Calculated properties

DFT-r2SCAN gives the 197Au nuclear gamma resonance (NGR) spectrum of Y2Pd3AuGe4 (P-4m2) a nuclear quadrupole splitting of Au of -0.43 mm/s, a principal component of the electric field gradient at the gold site of -4.04 ×10²¹ V/m² and a η_Q(Au) of 0.00.
DFT-r2SCAN predicts that the 197Au nuclear gamma resonance (NGR) spectrum of Pd2AuO4 (I4_1/a) has a nuclear quadrupole splitting of Au of 0.30 mm/s, a principal component of the electric field gradient at the gold site of 2.86 ×10²¹ V/m² and a η_Q(Au) of 0.00.
DFT-r2SCAN predicts that the 197Au nuclear gamma resonance (NGR) spectrum of CaCuAuP (P4/nmm) has a nuclear quadrupole splitting of Au of 4.10 mm/s, a principal component of the electric field gradient at the gold site of 38.7 ×10²¹ V/m² and a η_Q(Au) of 0.00.
DFT-r2SCAN predicts that the 193Ir nuclear gamma resonance (NGR) spectrum of TaRhIrPt (Pmmm) has a nuclear quadrupole splitting of Ir of -0.74 mm/s, a principal component of the electric field gradient at the iridium site of -4.30 ×10²¹ V/m² and a η_Q(Ir) of 0.87.
DFT-r2SCAN predicts that the 197Au nuclear gamma resonance (NGR) spectrum of La3Cu4Au2 (C2/m) has a nuclear quadrupole splitting of Au of 3.17 mm/s, a principal component of the electric field gradient at the gold site of 29.8 ×10²¹ V/m² and a η_Q(Au) of 0.14.
DFT-r2SCAN gives the 197Au nuclear gamma resonance (NGR) spectrum of Zr3Ti2Au3 (P6_3/mcm) a nuclear quadrupole splitting of Au of 2.29 mm/s, a principal component of the electric field gradient at the gold site of 20.7 ×10²¹ V/m² and a η_Q(Au) of 0.51.
DFT-r2SCAN gives the 193Ir nuclear gamma resonance (NGR) spectrum of La3IrSn3Ge2 (P-62m) a nuclear quadrupole splitting of Ir of 0.91 mm/s, a principal component of the electric field gradient at the iridium site of 5.91 ×10²¹ V/m² and a η_Q(Ir) of 0.00.
DFT-r2SCAN predicts that the 193Ir Mössbauer spectrum of Ag3Pd3IrO8 (C2/m) has a nuclear quadrupole splitting of Ir of -3.04 mm/s, a principal component of the electric field gradient at the iridium site of -17.7 ×10²¹ V/m² and a η_Q(Ir) of 0.84.